Calculations on AsCaClO2 (P21/m, monoclinic) with r2SCAN yield a ΔHf of -2.2 eV atom⁻¹.
Calculations on Ag3Br6Gd (C2, monoclinic) with r2SCAN+rVV10 yield a ⟨μ_spin(Gd)⟩ including induced moments of 7 Bohr magnetons.
Calculations on Ba2EuO8V2 (R-3m, rhombohedral) with r2SCAN yield a depth of the opposite-spin VBM below the overall VBM of 3.90 eV and an opposite-spin conduction band edge above the CBM of 0.12 eV.
Calculations on double perovskite CoNbO6Sr2 (Fm-3m, cubic) with r2SCAN+U yield an incompressibility of 188 GPa.
Calculations on Nb4Sn2V (R-3m, rhombohedral) with r2SCAN yield a tin 5p occupation number per atom of 2.9 and an occupied Sn 5p band center relative to the Fermi level of -3.28 eV.
With r2SCAN+U+rVV10, we obtain for Cs3InCr2Cl9 (P-3m1) a Cr–Cl nearest-neighbor distance of 2.48 angstrom, an In–Cl nearest-neighbor distance of 2.69 angstrom and a Cs–Cl nearest-neighbor distance of 3.60 angstrom.
With r2SCAN+rVV10, we obtain for SbSn2 (I4/mmm, tetragonal) a volume of 27 Å³ per atom.
Calculations on As4Ca2Ni3Pt (P-4m2, tetragonal) with r2SCAN yield a real part ε1 of the complex permittivity for 633 nm light of -6.6 and an Im(ε) at 633 nm of 11.